Computed values

Task: estimate the r2SCAN result for tetragonal BiCa5Ga2 (I4/mcm, tetragonal).
Answer: distance between nearest gallium atoms 2.59 Å, shortest Ca–Ga distance 3.10 Å and shortest Ca–Bi distance 3.43 Å

Task: estimate the r²SCAN+U+rVV10 result for monoclinic Br8Fe2Rb (C2/m, monoclinic).
Answer: shortest Fe–Br distance 2.32 Å and shortest Rb–Br distance 3.49 Å

Task: estimate the r²SCAN+rVV10 result for nitronium nitrate (N2O5).
Answer: shortest N–O distance 1.12 Å

Task: estimate the r²SCAN+rVV10 result for triclinic C15H14Br2O4 (P-1, triclinic).
Answer: shortest C–H distance 1.08 Å, shortest C–O distance 1.21 Å, distance between nearest carbon atoms 1.35 Å and shortest C–Br distance 1.88 Å

Q: What does r²SCAN+U give for orthorhombic CuNiO4Sn (Imma, orthorhombic)?
A: The shortest Cu–O distance is 1.93 Å, the shortest Sn–O distance is 2.06 Å and the shortest Ni–O distance is 2.08 Å.

Task: estimate the r2SCAN result for triclinic GaMnO6Tl2 (P1, triclinic).
Answer: shortest Mn–O distance 1.90 Å, shortest Ga–O distance 1.93 Å and shortest Tl–O distance 2.14 Å

Task: estimate the r2SCAN result for trigonal Ga3Pu.
Answer: distance between nearest gallium atoms 2.68 Å and shortest Pu–Ga distance 2.99 Å

Q: What does r2SCAN give for orthorhombic La5NiSn2 (Pbam, orthorhombic)?
A: The shortest La–Ni distance is 2.87 Å and the shortest La–Sn distance is 3.29 Å.

Task: estimate the r²SCAN+rVV10 result for monoclinic C14H8S2 (P2_1/c, monoclinic).
Answer: shortest C–H distance 1.08 Å, distance between nearest carbon atoms 1.38 Å and shortest C–S distance 1.73 Å

Q: What does r2SCAN give for triclinic Cu7MgO20Y8 (P1, triclinic)?
A: The shortest Cu–O distance is 1.92 Å, the shortest Mg–O distance is 1.98 Å and the shortest Y–O distance is 2.20 Å.

Q: What does r2SCAN give for orthorhombic Ga2O5Pb (Cmcm, orthorhombic)?
A: The shortest Ga–O distance is 1.90 Å and the shortest Pb–O distance is 2.08 Å.

Q: What does r²SCAN+rVV10 give for rhombohedral AgBr3 (R-3m, rhombohedral)?
A: The distance between nearest bromine atoms is 2.57 Å and the shortest Ag–Br distance is 2.82 Å.

Q: What does r²SCAN+rVV10 give for orthorhombic ordered HgI1.5Cl0.5 (Pmm2, orthorhombic)?
A: The shortest Hg–Cl distance is 2.57 Å and the shortest Hg–I distance is 2.79 Å.

Q: What does r2SCAN give for monoclinic C3Nb2S3Ti4 (C2/c, monoclinic)?
A: The shortest Ti–C distance is 2.14 Å, the shortest Nb–C distance is 2.16 Å and the shortest Ti–S distance is 2.52 Å.

Task: estimate the r2SCAN result for orthorhombic GaPd2Sr2Zn (Ibam, orthorhombic).
Answer: shortest Pd–Ga distance 2.56 Å, shortest Pd–Zn distance 2.61 Å and shortest Sr–Zn distance 3.25 Å

Task: estimate the r²SCAN+rVV10 result for Ba3HfP3 (P21/c).
Answer: shortest Hf–P distance 2.48 Å and shortest Ba–P distance 3.12 Å